Computed values

1. SnTe3 (C2/m), (100) surface plane: r2SCAN+rVV10 surface energy 0.24 J/m²
2. Co3Rh (C2/m), no spin: DFT (r2SCAN) density 10.52 g/cm³, cohesive energy 4.44 eV/atom, states at Fermi level 2.576 per eV per atom
3. NiV2O6 (P2/m): r2SCAN+U bulk modulus 56 GPa
4. BaCa6O(PO4)4 (R-3m), (11-20) surface plane: DFT (r2SCAN) surface energy 0.87 J/m²
5. Ni3Ta7O19 (P63/m): DFT (r2SCAN) computed band gap 0.38 eV
6. Ho2ScHfRe6Os2 (P3m1), (11-20) surface plane: DFT (r2SCAN) surface energy 2.60 J/m²
7. Al4Ge3O12 (P2_12_12), carriers: electrons: hybrid DFT (HSE06) electron mass in HSE06, in the lightest direction 0.38 mₑ, electron mass in HSE06, in the heaviest direction 0.43 mₑ, assured density-of-states mass of the electrons in HSE06 0.40 mₑ, complexity factor of the electrons in HSE06 1, assured complexity factor of the electrons in HSE06 1, least vertical distance from the electrons' band to the next, near its edge, in HSE06 1.76 eV
8. Co3Sb (Cmcm): DFT (r2SCAN) formation energy 0.08 eV per atom
9. LaTe3 (P2_1/m): vdW-DF-cx net magnetic moment 0.00 μB per atom
10. Y3Ru4Al12 (P6_3/mmc), (10-10) surface plane: DFT (r2SCAN) (remark: on the YAl2 side of (10−10), next to Al, Ru and Y) energy of N2's fragments side by side in r2SCAN -1.98 eV
11. PbReO4 (Cmcm): DFT (r2SCAN) computed band gap 0.00 eV
12. TiCuGe (I4/mmm), (112) surface plane: DFT (r2SCAN) surface energy 1.50 J/m²